DFT results

[rev-vdW-DF2] alpha-cristobalite SiO2 (101) surface carrying 4.9 × 10¹⁴ single silanols/cm², band of the antisymmetric C-H stretch of CH2 bonded to C and N (2 modes per cell) at the reacting site after the step O-SiMe3* + SiH2(NEt2)2 → O-SiH2(NEt2)* + SiMe3(NEt2) (earlier: SiMe3(NMe2) binds at O-H and loses NMe2 as HNMe2), 1.6 nm² surface cell (remark: not checked against measurements; the product may have lower forms): infrared intensity (per cell, field normal to the surface) = 1.8 km/mol